Crystal & Symmetry & Case & Method & Remark & Result \\
\hline
bromellite (BeO) & - & under biaxial strain of +2% in the (10-10) plane & r2SCAN meta-GGA & - & E_strain 7.965 meV/atom; average in-plane normal stress (+ tensile, − compressive) 9.535 GPa \\
chalcopyrite AgGaTe2 & - & under +1.2% shear between [100] and [001] & DFT (PBEsol) & without LO-TO splitting & highest Γ-point phonon frequency 201 cm⁻¹ \\
zinc-blende CdSe & - & under biaxial strain of -2% in the (110) plane & bond-order (force field) & - & E_strain 6.267 meV/atom; average in-plane normal stress (+ tensile, − compressive) -1.872 GPa \\
Hf3Se4Te2 & P-3m1 & - & optB88-vdW & - & volume per atom 27.3 A^3/atom \\